Simulation summary

We ran MACE-MPA-0 (machine-learned potential) on Sc2TiC2 (space group C2/c, No. 15) and found that its bulk modulus B0 is 119 GPa.
We ran r²SCAN on GaTaO4 (space group C2/m, No. 12) (same cell size and shape as InTaO4) and found that its mean nearest-neighbour distance is 1.944 Å and its average of the 6 shortest interatomic distances from the Ga site is 2.116 Å.
We ran r²SCAN on CdGa2O4 (space group P-42m, No. 111) (-1.2% (001) biaxial strain) (remark: without LO-TO splitting) and found that its highest phonon wavenumber at q = 0 (without LO–TO splitting) is 690 cm⁻¹.
We ran HSE on CuAgGa2Br8 (space group C2, No. 5) (pressurized to 4.5 GPa) and found that its theoretical E_gap is 3.46 eV.
We ran HISS on LaCoO3 (space group Imma, No. 74) (same cell size and shape as LaAlO3) (remark: doubtful) and found that its theoretical minimum direct band gap is 3.685 eV. When unstrained LaCoO3 (perovskite, R-3c) is measured, the band gap is 0.5 eV (low-spin state, t2g to eg gap).
We ran GGA-PBEsol on Hg4SnS4Te (space group R3m) and found that its DOS within ~0.2 eV of EF is 0.255 states/eV per atom.
We ran PET-OMat-S (machine-learned potential) on MnHgS2 (space group Pmc2_1, No. 26) (remark: not the ground state) and found that its volume is 24.3 Å³/atom.
We ran mBEEF on Ga3AlPSb3 (space group R3m) and found that its DOS within ~0.2 eV of EF is 0.031 states/eV per atom.